Calculated properties

Crystal	Space group	Case	Functional	Remark	Result
Ir	Fm-3m	interstitial He at the intrinsic stacking fault on (111)	r2SCAN	-	Q<sub>Bader</sub>(He), lowest-energy fault site -0.09 e; distance between helium and its closest atom at the energetically most favorable site in the fault 1.832 angstrom; Bader charge of He far from the fault -0.10 e; nearest-neighbor distance of He far from the fault 1.757 angstrom; ΔV<sub>rel</sub> at a site remote from the fault plane 7.6 Å^3
rearranged form of amorphous SiO2 with F	-	one impact of a neutral 5 eV Cl atom, incident along the normal, aimed at a point 0.1 Å from the highest Si atom, on a line that passes 0.89 Å from F 0.8 Å above the top and 0.10 Å from Si 0.4 Å below the top, slab at 0 K, at the moment of the greatest force on the projectile	r2SCAN+rVV10 on r2SCAN geometries	not checked against measurements; one trajectory, not a mean; a learned potential made the glass	P.E. w.r.t. the resting slab and a non-interacting projectile 1.54 eV
*BHCl → *BH + *Cl over Ru(0001)	-	-	optB88-vdW//rev-vdW-DF2	not checked against measurements	energy of reaction with all species adsorbed separately -0.54 eV
amorphous Ga-Zn-O with Ga:Zn = 1:5	-	O atom (bonded to 1 Ga and 3 Zn; 3.85 Å from the defect) at interstitial H (charge -1; as a hydroxyl; nearest metals Zn at 2.5 Å, Zn at 2.5 Å, Zn at 2.6 Å, Zn at 2.6 Å and Zn at 3.1 Å)	r2SCAN	such values missed their lab check; a learned potential made the glass; metals trap two of the electrons, and in HSE06 such forms are almost never as stable as charge +1; includes a lasting rearrangement of the glass	electric quadrupole coupling constant C_Q of the O-17 nucleus 3.67 MHz; η (EFG) 0.74
a single Cu adatom on bare cubic TaN(100), distorted	-	-	transition-state theory on r2SCAN+rVV10 with rev-vdW-DF2's prefactor	this method missed its lab check on barriers; the slab's magnetism may be an artefact; a soft, vacancy-free slab, unlike the real crystal; only a scale, as the barrier is under 3 kT	adatom hop rate per path along the easy diffusion direction at 25 °C 2.2e+11 s⁻¹; adatom hop rate per path along the easy diffusion direction at 100 °C 3.2e+11 s⁻¹; adatom hop rate per path along the easy diffusion direction at 250 °C 4.9e+11 s⁻¹; adatom hop rate per path along the easy diffusion direction at 400 °C 6.2e+11 s⁻¹
a proton bound to O at the 180° domain wall on (010) in polar orthorhombic (Pca21) Hf0.5Zr0.5O2	-	with the tetragonal pattern reversed and the polar layers in register, which is locally Pbca, cations ordered in planes that alternate along c, charge +1, defect at (0.25, 0.75, 0.25) of the non-polar parent's cell, 3-fold O site, one defect per 53 Å² of wall, wall moving with oxygen crossing the cation plane	PBEsol on r2SCAN+rVV10 geometries	not checked against measurements; uncorrected for its images' field, which can attract the wall	barrier to the wall stepping through the defect in the more favourable direction 0.692 eV; harder-direction activation barrier for a domain-wall step across the defect 0.743 eV; overall DW propagation barrier across the defect site (easier direction) 0.817 eV; overall migration barrier of the domain wall past the defect in the harder direction 0.834 eV
amorphous HfO2 with 6.7 OH per nm²	-	reaction O-H* + BuCCH → O-(BuCCH·H)* (BuCCH = 1-hexyne), 1.19 nm² cell, gas at 10 Pa	transition-state theory on ωB97M-V//r2SCAN+rVV10	r2SCAN+rVV10 missed its lab check on sticking probabilities; a lower path may exist; one patch of a glass that a learned potential made	log10 of the net rate per site in s⁻¹ at 150 °C, ignoring competing reactions -12.6; log10 of the net rate per site in s⁻¹ at 250 °C, ignoring competing reactions -10.6; log10 of the net rate per site in s⁻¹ at 350 °C, ignoring competing reactions -9.2; log10 of the net rate per site in s⁻¹ at 450 °C, ignoring competing reactions -8.2
Si(100)-(2×1):H with one H bonded to each Si of every dimer	-	band of the bend of SiH bonded to three Si (2 modes per cell) at the reacting site after the step Si-H* + HfCp(NMe2)3 → Si-Hf(C5H5)(NMe2)2* + HNMe2, A<sub>cell</sub> = 1.2 nm²	PBEsol	the product may have lower forms	intensity-weighted band center in the harmonic approximation 593 cm⁻¹
gas-phase reaction In(NMe2)(OiPr)2 → In(OiPr)2 + NMe2	-	-	CCSD(T)//PBE0-D3(BJ)	not checked against measurements	bond dissociation enthalpy (BDE) at 298 K 234.2 kJ/mol
hydroxylated wurtzite ZnO(0001), with 5.6 bridging OH per nm²	-	reaction O-H* + SnI4 → O-SnI3* + HI (first ligand exchange), 1.08 nm² cell	transition-state theory on RPBE//r2SCAN+rVV10	r2SCAN+rVV10 missed its lab check on barriers; the polar slab has an unscreened field	log10 of the rate constant in s⁻¹ from an intermediate at 100 °C -10.0; log10 of the rate constant in s⁻¹ from an intermediate at 200 °C -5.3; log10 of the rate constant in s⁻¹ from an intermediate at 300 °C -2.2; log10 of the rate constant in s⁻¹ from an intermediate at 400 °C 0.0
2L InSe in the parallel AbbA BccB structure	-	+2% equibiaxial strain, bottom-up stacking notation, uppercase anions	rev-vdW-DF2	not checked against measurements	VBM relative to the vacuum level above -5.761 eV; CBM vs. vacuum (top surface) -5.106 eV
MgO	No. 225	germanium at the magnesium position (Ge<sub>Mg</sub>), q = +2, no scattering by free electrons or holes	HSE06 (partly with r2SCAN force constants) + T-matrix and Boltzmann transport	the same calculation in r2SCAN missed its lab check on dopants that give free carriers; the defect's scattering is probably a little low	κ<sub>lat</sub>(300 K) at a defect concentration of 1×10¹⁷ cm⁻³ 54.8 W/(m·K); κ<sub>lat</sub>(300 K) at a defect concentration of 1×10¹⁸ cm⁻³ 54.7 W/(m·K); lattice thermal conductivity at 300 K for a defect concentration of 1 × 10¹⁹ cm⁻³ 53.1 W/(m·K); κ<sub>latt</sub>(300 K) at a defect concentration of 1×10²⁰ cm⁻³ 43.1 W/(m·K); phonon thermal conductivity at 300 K and a defect density of 1 × 10²¹ cm⁻³ 22.4 W/(m·K)
amorphous InGaZnO4	-	O atom (neighbours Zn at 1.89 Å (which has 3 O), Zn at 1.98 Å (4 O), Zn at 2.00 Å (4 O), Zn at 2.00 Å (4 O)), defect-free, quenched sample 1, 1 eV broadening, energy scale calibrated to ZnO's measured peak	r2SCAN with half a core hole	not checked against measurements; a learned potential made the glass	peak absorption cross section at the oxygen K edge (1st peak out of 2) 1.04 Mb; cross section at the 2nd of 2 maxima in the O K-edge NEXAFS 0.48 Mb
an isolated pair of neutral H and Cr atoms	-	lowest electronic state found, relative to the separate atoms	scalar-relativistic PBE0	not checked against measurements	V(r = 0.25 Å) 387.4 eV; V(r = 0.3 Å) 260.7 eV; V(r = 0.35 Å) 179.4 eV; V(r = 0.4 Å) 126.0 eV; V(r = 0.45 Å) 90.23 eV; V(r = 0.5 Å) 65.90 eV
bare TiN (100) substrate	-	C atom (bonded to 3 H and C) of intact adsorbed EtI, coverage = 0.86/nm2	r2SCAN ΔSCF on r2SCAN+rVV10 geometries	its lab check passed, but had no case like this	binding energy E<sub>b</sub> of the carbon 1s level with respect to the Fermi energy after calibration to one experimental line 286.30 eV
dissociative electron capture by gaseous Ru(CO)<sub>3</sub>(NH<sub>3</sub>) to form the Ru(CO)<sub>2</sub>(NH<sub>3</sub>)⁻ anion and neutral CO	-	-	ωB97M-V//ωB97X-D3(BJ)	not checked against measurements	thermodynamic threshold (T = 0 K) 1.09 eV
cubic Sc2O3	Ia-3	interstitial Cl	DD-RSH-CAM	a lower state may be missing; a further charge may be stable; this method missed its lab check	highest stable charge q 3 e; minimum stable charge q<sub>min</sub> -1 e
reaction of Mo(CH<sub>2</sub>CHCH<sub>2</sub>)* with O* forming Mo* and CH<sub>2</sub>CH(CH<sub>2</sub>)O* on Mo(321)	-	-	RPBE//rev-vdW-DF2	this method puts whole depositions too far uphill	energy of reaction with all species adsorbed separately 1.67 eV
ZnS	No. 186	slip by 1/3[-12-10] on the (10-10) plane, interlayer distance across the slip plane: 2.20 Å	HSE06 on r2SCAN geometries	not checked against measurements	γ<sub>us</sub> (normal relaxation only) 890 mJ/m²
Zr<sub>2</sub>Si	No. 140	Si excess of 0.2 at.%	PBEsol + dilute-defect thermodynamics	the same calculation in r2SCAN missed its lab check on diffusion in compounds; a lower path may exist	in-plane (⟂ c) effective diffusion activation energy at 300 °C, Si vacancy mechanism, including formation and migration terms 9.76 eV; Q<sub>eff</sub> ⊥ c (300 °C, Si antisite-vacancy pair, formation + migration) 4.55 eV; Q<sub>eff</sub> ⊥ c (300 °C, Zr antisite-vacancy pair, formation + migration) 14.20 eV; effective activation energy for divacancy-mediated diffusion in the basal plane at 300 °C (formation + migration) 7.96 eV; E<sub>a</sub>,eff(Si_i, basal, 300 °C), formation + migration 3.66 eV; E<sub>a</sub>,eff(Zr_i, basal, 300 °C), formation + migration 6.97 eV
W	Im-3m	(9 9 -2) surface, unreconstructed, vicinal to (110)	r2SCAN+rVV10 on rescaled PBEsol geometries	not checked against measurements	electron work function 4.74 eV
polar orthorhombic (Pca21) Hf0.5Zr0.5O2 with La on 6.25% of the cation sites and compensating vacancies on 1.56% of the O sites	-	(111) film at +2% biaxial strain, one quasi-random Hf15Zr15La2O63 cell, uniform polarization reversal through the tetragonal structure	PBEsol	the same calculation in r2SCAN+rVV10 missed its lab check; the tetragonal structure is distorted; real films switch at far lower fields	intrinsic E<sub>c</sub> from the steepest slope of the path (forward) 17.1 MV/cm; ideal coercive field from the steepest point of the switching energy profile, backward 5.4 MV/cm
tetragonal PbTiO<sub>3</sub>(001) film (space group P4mm) between two short-circuited RuO<sub>2</sub>-terminated SrRuO<sub>3</sub>(001) electrodes	-	abrupt interfaces, cubic-phase perovskite SrRuO<sub>3</sub> strained to match a single-domain, PbO-terminated film of 13 cation planes	RPBE on r2SCAN+rVV10 geometries	the same calculation in r2SCAN+rVV10 missed its lab check; a band edge is near the Fermi level in r2SCAN+rVV10, so carriers may spill into the film; includes any change in the interface's bonding	electron barrier change ΔΦ<sub>n</sub> upon polarization switching (away from the electrode minus toward it) 0.99 eV
Ag adatom on a freestanding 1T-phase SnS<sub>2</sub> monolayer	-	-	r2SCAN+rVV10	a carrier spreads over the cell; such values missed their lab check	(0/-) acceptor level above the valence band 2.20 eV; (0/-) acceptor level below the conduction band -0.24 eV; absolute (0/-1) transition level (vacuum level = 0) -4.92 eV
Si<sub>22</sub>C<sub>22</sub>O<sub>33</sub>H<sub>66</sub> model of organosilicate glass (SiCOH) with a methyl-to-silicon ratio of 1	-	reaction Si-O + NH3 → Si-NH2 + H-O of one molecule with one Si-O bond, site selected as typical, Si–O distance 1.62 Å, first shell of 3 O and 1 C for the attacked Si and 2 Si for the leaving O, Si–O–Si = 150°	PBE0-D3(BJ) on r2SCAN+rVV10 geometries	the same calculation in r2SCAN+rVV10 missed its lab check on reaction energies; the glass is a bond-switching model	E(product) − E(empty glass) − E(free molecule) 0.32 eV
InGaZnO4 (R3m) with Zr on 25% of the Ga sites (3.1×10²¹ cm⁻³)	-	crystal with Ga and Zn in separate layers, periodic array of neutral dopants, at the undoped r2SCAN lattice, no spin-orbit coupling	LAK on r2SCAN geometries	not checked against measurements	Fermi level relative to the conduction band minimum of the undoped host at the same electron concentration with a jellium background 1.961 eV
β-Si3N4(0001) with 6.0 OH and 6.0 NH per nm²	-	etch step (*N)2(*NH)Si(OH) + HF(g) → (*N)2(*NH)SiF + H2O(g) (HF replacing OH, with a neighbouring group of the surface as the proton's relay), 1.50 nm² cell	r2SCAN+rVV10	one edge is a state of the slab's back; the surface is metastable, as it has a lower form	E<sub>HOMO</sub> − E<sub>vac</sub> of the slab before reaction -6.62 eV; slab conduction band minimum (CBM) including surface states, relative to vacuum, before reaction -1.99 eV; top of the slab's occupied states relative to vacuum at the end of the step, with any evolved gas removed -6.57 eV; E<sub>LUMO</sub> of the reacted slab (E<sub>vac</sub> = 0, any gas product removed) -1.94 eV
free pair of neutral sodium and manganese atoms	-	lowest unrestricted SCF solution located	scalar-relativistic PBE0	unlike r2SCAN's	number of excess majority-spin electrons at a distance of 2.4 Å 6
CH<sub>3</sub>NC(CH<sub>3</sub>)N(ads) on RuAl(100) with Al termination	-	-	RPBE//rev-vdW-DF2	the same calculation in rev-vdW-DF2 missed its lab check; the program warned about an electronic state	formation energy E<sub>f</sub> with respect to gaseous CH<sub>4</sub>, NH<sub>3</sub> and H<sub>2</sub> 3.26 eV
clean monoclinic ZrO<sub>2</sub>(-111) slab	-	surface Zr atom (bonded to 6 O, and to Br of the adsorbate; 1.3 Å below the adsorbate-free surface's top heavy atom) beside reacted HBr (split into Br (on Zr) and H (on O)), coverage = 0.75/nm2	r2SCAN+rVV10	other products may be lower	distance from Zr to its nearest bonded O neighbour 2.05 angstrom; maximum bond distance r<sub>max</sub>(Zr–O) 2.24 angstrom; d(Zr–Br_ads) 2.76 angstrom
gas-phase dissociative ionization e⁻ + AsH2Et → AsHEt + H⁺ + 2 e⁻	-	-	CCSD(T)//ωB97X-D3(BJ)	not checked against measurements	thermodynamic threshold (T = 0 K) 16.71 eV
OH-terminated amorphous Ta<sub>2</sub>O<sub>5</sub> (4.7 OH nm⁻²)	-	reaction [C2H3O2]* + MoO2Cl2 → Cl* + [C2H3O2]MoO2Cl* at a full inhibitor layer of acetic acid (bound by AcOH + OH* → C2H3O2* + H2O; 3.9 per nm²), supercell area 1.27 nm², p<sub>gas</sub> = 10 Pa	transition-state theory on ωB97M-V//r2SCAN+rVV10	not checked against measurements; a lower path may exist; from a constrained structure, not a true saddle; in the adsorbed product the ligand only bridges to the surface; one patch of a glass that a learned potential made; the reference layer relaxed to a lower form; the slab has a lower form; the top may be a constrained point on the way into the layer; with estimated vibrations	log10 of the reverse rate constant in s⁻¹ at 400 °C 10.3